Simulation summary

AgInSiSe4 (I-4, tetragonal) was studied in HSE06, where its ΔEf equals -0.54 eV per atom.
AcBi3S6 (P21/m) was studied in r²SCAN+rVV10, where its volume per atom equals 26.6 Å^3/atom.